Computed values

When CaMg3Nb5 (space group P4/nmm) is calculated with r2SCAN, the formation energy from the elements is 0.01 eV per atom.